Calculated properties

| formula | system | method | result |
|---|---|---|---|
| zinc-blende gallium(III) antimonide | H_i-Si_Sb associate, charge 0, C3v symmetry | RPBE at r²SCAN's lattice | bond length H-Si (at the defect, 64-site cell, one k-point) 1.559 Å |
| bare Ge(100), with buckled dimers (p(2×2)) | intact adsorbed H2S, coverage 0.78 per nm² | r²SCAN on r²SCAN+rVV10 geometries | shift of the vacuum level by the adsorbate (relative to the adsorbate-free surface) -0.36 eV |